Crystal	Symmetry	System	Theory	Electron effective mass [m_0]
InGa2Al3N6	Cm	-1.5% uniaxial strain along [100]	DFT (PBEsol)	0.24